With GGA-PBEsol, we obtain for Al<sub>4</sub>HfZrC<sub>5</sub> [R3m, rhombohedral] (-2.4% (0001) biaxial strain) a volume of 11.4 Å³ per atom.

With PW91, we obtain for LuCdGe [P63mc] a density of states within about 0.2 eV of the Fermi level of 0.355 states/eV per atom.

With r²SCAN, we obtain for marcasite FeS<sub>2</sub> [Pnnm, orthorhombic] a hole mass (harmonic mean over directions) of 0.782 m_e.

With GGA-PBEsol, we obtain for CoNi<sub>2</sub>RhAl<sub>4</sub> [Fmm2, orthorhombic] a computed band gap of 0.00 eV.